Calculated properties

Calculations on the (20$\bar{2}$1) facet of Zr$_2$O$_2$Te (P$\bar{3}$m1) with r2SCAN yield a work function φ of 3.93 eV.